- YZnIn (space group Imma, #74), uniaxially strained by +1.5% along [010]: DFT-PBE lattice constant a 5.566 Å, lattice constant b 6.052 Å, lattice constant c 8.041 Å, density 6.599 g/cm³, mean distance to the nearest neighbour 2.984 Å, shortest distance from In to its first shell of neighbours 2.875 Å
- Zr2V2WRe (space group C2/m, #12): DFT-PBE density of states within about 0.2 eV of the Fermi level 0.806 states/eV per atom
- Sr2HfTiO6 (space group Pmm2), +3% biaxial strain in the (001) plane, other dimensions held: DFT-r2SCAN energy relative to the unstrained cell 28.53 meV/atom, mean in-plane stress, positive in tension 11.15 GPa
- In3GaSe2S2 (space group P3m1, #156), +3% equibiaxial strain in (0001): PBE+D3(BJ) (remark: doubtful: the gap is so narrow that the bands may be crossed or inverted) calculated band gap 0.1 eV
- YScAl2N4 (space group Pmm2), -1.5% biaxial strain in the (100) plane: DFT-PBE volume 11 Å³ per atom
- WV3Se7Te (space group P3m1, #156), keeping the WMo3Se7Te lattice: PBE+D3(BJ) density of states within about 0.4 eV of the Fermi level 0.401 states/eV per atom, spin polarisation near the Fermi level -21.76 %, largest spin moment on one atom 0.886 μB
- beta-germanium(IV) nitride: PW91 calculated smallest direct gap 2.138 eV
- PbSiSb2 (space group P3m1, #156): DFT-PBE density of states within about 0.2 eV of the Fermi level 0.239 states/eV per atom
- TiSSe, atomically thin sheet, +2.4% in-plane uniaxial strain perpendicular to the shortest lattice vector: DFT-PBEsol lattice constant a 3.384 Å, lattice constant b 6.058 Å, mean distance to the nearest neighbour 2.439 Å, height between the outermost atoms 3.122 Å, shortest distance from Ti to its first shell of neighbours 2.382 Å, longest distance from Ti to its first shell of neighbours 2.560 Å
- Pb3Hf3Al2C2 (space group P-4m2, #115): DFT-PBE density of states within about 0.2 eV of the Fermi level 0.497 states/eV per atom
- HfZrS4, atomically thin sheet: r2SCAN+rVV10 calculated band gap 1.4 eV
- SrCo2CO (space group Fmmm, #69): DFT-PBE volume 16 Å³ per atom